Computed values

Calculations on Ta(NH2)(HF)F3 adsorbed on N-terminated ε-TaN(10-11) with rev-vdW-DF2 yield a minimum adsorbate–surface Ta–N distance of 2.11 Å, a d$_{min}$(Ta_ads-Ta_surf) of 2.79 Å, a minimum adsorbate–surface F–Ta distance of 2.08 Å, a minimum adsorbate–surface N–Ta distance of 2.19 Å, a longest Ta-F bond length in the adsorbate of 2.49 Å and a F-H bond length of the adsorbed species of 0.95 Å.